Calculated properties

sapphire (alumina), Pt(Al), charge 0, spin 1/2, about C1 symmetry, nucleus: O with 3 Al at 1.87 to 2.04 Å and 1 Pt at 2.03 Å, 2.03 Å from the atom with the most spin / PBEsol on HSE06 geometries / isotropic part of the ¹⁷O hyperfine tensor -14.0 MHz / anisotropic ¹⁷O hyperfine coupling constant b (A∥ = a + 2b) -3.76 MHz / CQ(¹⁷O) -4.31 MHz / net unpaired spin inside the atomic Voronoi polyhedron 0.019 electrons
HfZrO4 [Pc], Mn on Hf's site, polar orthorhombic phase, Hf and Zr in alternate (001) planes, charge -2, spin 5/2, about C1 symmetry, nucleus: O with 2 Zr at 2.07 to 2.20 Å, 1 Hf at 2.15 Å and 1 Mn at 2.34 Å, 2.34 Å from the atom with the most spin / HSE06 / isotropic part of the ¹⁷O hyperfine tensor -5.25 MHz / anisotropic ¹⁷O hyperfine coupling constant b (A∥ = a + 2b) -1.06 MHz / CQ(¹⁷O) -1.57 MHz / η 0.70 / net unpaired spin inside the atomic Voronoi polyhedron 0.034 electrons / atomic s spin population ρs (PAW sphere) 0.003 electrons
monoclinic HfO2 [P21/c], In on Hf's site next to Zr on Hf's site, charge +1, spin 1, about C1 symmetry, nucleus: O with 1 Zr at 2.15 Å, 1 In at 2.20 Å and 1 Hf at 2.28 Å, with the most spin / r2SCAN on HSE06 geometries (remark: in a test radical the isotropic part was over 25% off the all-electron value) / isotropic part of the ¹⁷O hyperfine tensor -41.3 MHz / anisotropic ¹⁷O hyperfine coupling constant b (A∥ = a + 2b) -50.8 MHz
monoclinic ZrO2 [P21/c], Pb on Zr's site, charge +1, spin 1/2, about C1 symmetry, nucleus: O with 3 Zr at 2.12 to 2.17 Å and 1 O at 2.31 Å, 2.31 Å from the atom with the most spin / DD-PBE0 on HSE06 geometries / isotropic part of the ¹⁷O hyperfine tensor -50.8 MHz / anisotropic ¹⁷O hyperfine coupling constant b (A∥ = a + 2b) -62.8 MHz / CQ(¹⁷O) -6.40 MHz / net unpaired spin inside the atomic Voronoi polyhedron 0.394 electrons